crystal  space group  case  theory  result
orthorhombic Al₄AuPdY₂  Amm2  -  AM05  N(E) within ~0.2 eV of EF 0.263 states/eV per atom
orthorhombic TaTiCSi  Pmm2  -  r2SCAN  N(E) within ~0.2 eV of EF 0.484 states/eV per atom
trigonal Pd₂LaBaP₂  P3̄m1  under 1.5 GPa pressure  HSE06  N(E) within ~0.2 eV of EF 0.209 states/eV per atom
cubic WTa₃  Fm3̄m  with the lattice vectors of V₃W  HSE06  N(E) within ~0.2 eV of EF 0.627 states/eV per atom; average Fermi velocity 9.695 10⁵ m/s
tetragonal CuPtW  P4/nmm  -  r2SCAN-L  N(E) within ~0.2 eV of EF 0.472 states/eV per atom
Hf4CN3  Cmmm  on the lattice of Ti4CN3  PBEsol  N(E) within ~0.2 eV of EF 0.206 states/eV per atom
orthorhombic Mo₂N (dimolybdenum nitride)  Pnnm  -  r2SCAN  N(E) within ~0.2 eV of EF 0.610 states/eV per atom; isotropically averaged Drude plasma energy 5.500 eV; orientation-averaged ρλ product 8.360 10⁻¹⁶ Ω m²
tetragonal Sn₃CuBa  I4mm  (100) biaxial strain, ε = +0.5%  r2SCAN  N(E) within ~0.2 eV of EF 0.241 states/eV per atom; strain energy per atom 0.324 meV per atom; direction-averaged in-plane stress σip (positive for tension) 0.335 GPa
tetragonal RuMoVTa  P4mm  -  PBEsol  N(E) within ~0.2 eV of EF 0.463 states/eV per atom; average Fermi velocity 3.751 10⁵ m/s
tetragonal TiLuSi  P4/nmm  with the lattice vectors of LuTiGe  PBEsol  N(E) within ~0.2 eV of EF 0.899 states/eV per atom; isotropically averaged Drude plasma energy 2.672 eV; free-carrier plasma energy in the ab plane 3.006 eV; c-axis unscreened plasma energy 1.828 eV; orientation-averaged ρλ product 18.92 10⁻¹⁶ Ω m²; ρλ figure of merit for basal-plane transport 15.05 10⁻¹⁶ Ω m²
rhombohedral CsWBr₆ (cesium hexabromotungstate(V))  R3̄m  (0001) biaxial strain, ε = +1.5%  LDA  N(E) within ~0.2 eV of EF 1.048 states/eV per atom; strain energy per atom 2.625 meV per atom; direction-averaged in-plane stress σip (positive for tension) 0.822 GPa
La2Zn2Al4SiGe  Amm2  -  optB86b-vdW  N(E) within ~0.2 eV of EF 0.520 states/eV per atom